| Compound | Symmetry | System | Theory | Density of states N(E) averaged over approximately E_F ± 0.4 eV [states/eV per atom] | Energy relative to the unstrained structure [meV per atom] | Uniaxial stress (tension positive) [GPa] |
|---|---|---|---|---|---|---|
| TaNbMo2Al12 | Pmmm | -3.6% uniaxial strain along [100] | r2SCAN meta-GGA | 0.305 | 10.04 | -5.862 |